First-principles data

elementary step cyclo[CH2CH2CH2CH2CH2CH2CHCH]* → cyclo[CH2CH2CH2CHCH2CH2CHCH]* + H* on the Ir(100) surface by r2SCAN+rVV10//rev-vdW-DF2 (remark: not checked against measurements) => energy change of the surface reaction, each species adsorbed on its own -0.37 eV
reaction cyclo[C(CH3)CH2CH2CHCH]* → MeCpH* + H* on Hf/N-terminated HfN(100), MeCpH: 1-methylcyclopentadiene by RPBE//rev-vdW-DF2 (remark: not checked against measurements) => energy change of the surface reaction, each species adsorbed on its own 0.03 eV